Q: What does PET-MAD-S 1.6 (machine-learned potential) give for PbZnS₂ (P3m1, trigonal)?
A: The formation energy per atom is -0.69 eV atom⁻¹.

Task: estimate the r2SCAN result for MoCu₃Te₄ (P4̄3m, cubic) (remark: doubtful: a missing or small moment may come from starting with too little spin, or none).
Answer: D(E) averaged from about 0.2 eV below to about 0.2 eV above EF 0.783 states/eV per atom

Experimentally, BiOF (zavaritskite, P4/nmm) has a density of 9.21 g/cm³ (from X-ray cell).
Task: estimate the HSE06+D3 result for BiOF (R3̄m, rhombohedral).
Answer: a 3.968 Å, c-axis lattice parameter 20.24 Å, theoretical density 8.805 g cm⁻³, average distance from each atom to its closest neighbor 2.304 Å, minimum first-shell distance around F 2.490 Å and maximum first-shell F–neighbour separation r_max 2.976 Å

Task: estimate the MACE-MPA-0 (machine-learned potential) result for In₂NbBr₆ (C2/m, monoclinic).
Answer: frequency of the lowest Γ-point optical mode (negative values denote imaginary frequencies) -25.92 cm⁻¹